Calculated properties

barium lutetium tin oxide BaLu₂SnO₆ (R3) | hybrid DFT (HSE06) | formation energy -2.90 eV atom⁻¹